First-principles data

Crystal	Space group	System	Theory	ΔH_f [eV atom⁻¹]
SrZn5	P6/mmm	-	r2SCAN meta-GGA	-0.2
Mg3Ga2S6	R3	-	r2SCAN meta-GGA	-1.2
V5GaC2	Cmcm	nonmagnetic calculation	r²SCAN+rVV10	-0.5
Nb4CoSi	P4/mcc	-	r2SCAN meta-GGA	-0.3
GdZn2	Fd-3m	-	r2SCAN meta-GGA	-0.4
Ti3O	P-31c	-	r2SCAN meta-GGA	-1.5
Au2S3	Fdd2	-	r²SCAN+rVV10	0.2
spinel ZnCo2O4	-	-	r2SCAN meta-GGA	-1.5
HfSeS	P21/m	-	HSE06+D3	-1.6
Sr2Cu2In	Immm	-	DFT (PBEsol)	-0.2
thortveitite-type Zn2V2O7	-	-	r2SCAN meta-GGA	-2.2
ScTiRu2	Fm-3m	-	r2SCAN meta-GGA	-0.7
Zr6AgIn	Pm-3	-	r2SCAN meta-GGA	-0.2
K2MnCr2S6	Cm	-	r2SCAN meta-GGA	-1.2
NaMg4Ga	Pmma	-	r2SCAN meta-GGA	0.0
YPdPt4Al2	I4/mmm	-	r2SCAN meta-GGA	-1.1